| Formula | Symmetry | System | Functional | Remark | Result |
|---|---|---|---|---|---|
| TiC | Fm-3m | bound F–vacancy pair, with the vacancy on the Ti site,, F environment: 5 Ti + 2 C, off-lattice host C | RPBE on rescaled r²SCAN geometries | not checked against measurements; the lone vacancy reconstructs, with host C displaced off the lattice sites | E_b of interstitial F to the vacancy (no ZPE, E_b > 0 for attraction) 3.31 eV; F–vacancy binding energy (relative to interstitial F, positive for attraction, with r2SCAN ZPE correction) 3.30 eV |
| Ta2AlC | P6_3/mmc | bound F–vacancy pair, with the vacancy on the Ta site,, F with 3 Al and 1 Ta neighbors | RPBE on rescaled r²SCAN geometries | not checked against measurements | E_b of interstitial F to the vacancy (no ZPE, E_b > 0 for attraction) 0.93 eV; F–vacancy binding energy (relative to interstitial F, positive for attraction, with r2SCAN ZPE correction) 0.92 eV |
| TaB2 | P6/mmm | bound F–vacancy pair, with the vacancy on the Ta site,, F coordination: 1 B, host B off-site | RPBE on rescaled r²SCAN geometries | not checked against measurements; the real crystal is probably full of vacancies, unlike this ideal one | E_b of interstitial F to the vacancy (no ZPE, E_b > 0 for attraction) 3.55 eV; F–vacancy binding energy (relative to interstitial F, positive for attraction, with r2SCAN ZPE correction) 3.54 eV |
| HfB2 | P6/mmm | bound F–vacancy pair, with the vacancy on the Hf site,, F with 6 B and 2 Hf neighbors | r²SCAN+rVV10 on rescaled r²SCAN geometries | not checked against measurements | E_b of interstitial F to the vacancy (no ZPE, E_b > 0 for attraction) 3.07 eV; F–vacancy binding energy (relative to interstitial F, positive for attraction, with r2SCAN ZPE correction) 3.11 eV |
| VC | Fm-3m | bound F–vacancy pair, with the vacancy on the V site,, F environment: 5 V + 10 C, off-lattice host C | PBEsol on rescaled r²SCAN geometries | not checked against measurements; run without spin, though r2SCAN would give the crystal moments; the lone vacancy reconstructs, with host C displaced off the lattice sites | E_b of interstitial F to the vacancy (no ZPE, E_b > 0 for attraction) 3.29 eV; F–vacancy binding energy (relative to interstitial F, positive for attraction, with r2SCAN ZPE correction) 3.29 eV |
| NbB2 | P6/mmm | F trapped at a vacancy of Nb, F next to 1 B, host B displaced off the lattice sites | r2SCAN | not checked against measurements; the real crystal is probably full of vacancies, unlike this ideal one | E_b of interstitial F to the vacancy (no ZPE, E_b > 0 for attraction) 3.37 eV; ZPE-corrected binding energy of interstitial fluorine to the vacancy (positive for attraction) 3.37 eV |
| W2C | P-31m | bound F–vacancy pair, with the vacancy on the C site,, most stable C vacancy site, F with 6 W and 1 C neighbors | PBEsol on rescaled r²SCAN geometries | not checked against measurements; includes the vacancy's move to another kind of site | E_b of interstitial F to the vacancy (no ZPE, E_b > 0 for attraction) -0.01 eV; F–vacancy binding energy (relative to interstitial F, positive for attraction, with r2SCAN ZPE correction) -0.02 eV |
| Ta2C | P-3m1 | F trapped at a vacancy of Ta, F next to 3 Ta | r2SCAN | not checked against measurements | E_b of interstitial F to the vacancy (no ZPE, E_b > 0 for attraction) 2.85 eV; ZPE-corrected binding energy of interstitial fluorine to the vacancy (positive for attraction) 2.89 eV |
| VN | P-6m2 | bound F–vacancy pair, with the vacancy on the V site,, F with 2 V and 4 N neighbors | PBEsol on rescaled r²SCAN geometries | not checked against measurements | E_b of interstitial F to the vacancy (no ZPE, E_b > 0 for attraction) 2.60 eV; F–vacancy binding energy (relative to interstitial F, positive for attraction, with r2SCAN ZPE correction) 2.63 eV |
| Ta4N5 | I4/m | bound F–vacancy pair, with the vacancy on the N site,, most stable N vacancy site, F with 4 Ta and 12 N neighbors | PBEsol on rescaled r²SCAN geometries | not checked against measurements; includes the vacancy's move to another kind of site | E_b of interstitial F to the vacancy (no ZPE, E_b > 0 for attraction) 3.27 eV; F–vacancy binding energy (relative to interstitial F, positive for attraction, with r2SCAN ZPE correction) 3.30 eV |